DFT results

- Tl<sub>2</sub>AgCuI<sub>4</sub> in I-42m: r²SCAN ε<sub>inf</sub> 6.43
- La<sub>3</sub>Cu<sub>3</sub>P<sub>4</sub> in I-43d: an optimally tuned hybrid (PBE-based) optimally tuned α<sub>SR</sub> 14.8 %, second central moment of the Wannier function used in the tuning procedure 4.33 Å²
- K<sub>2</sub>MgSnS<sub>4</sub> in P2/m: r²SCAN calculated VBM–CBM gap 1.4 eV
- BaIn2 in Imma: r²SCAN electrical resistivity due to phonon scattering at 300 K in the direction of highest conductivity, calculated with r²SCAN 30.86 μΩ cm, maximum-to-minimum directional resistivity ratio from the r²SCAN functional 2.23, phonon contribution to the resistivity at 77 K (Ziman formula, r2SCAN meta-GGA) 9.60 μΩ cm, temperature coefficient of the phonon-limited resistivity at 300 K in r2SCAN 0.343 % per K, electron transport lifetime τ<sub>tr</sub> at 300 K (Drude model, r2SCAN) 23.2 fs, unscreened plasma frequency ω<sub>p</sub> from the r²SCAN functional 2.16 eV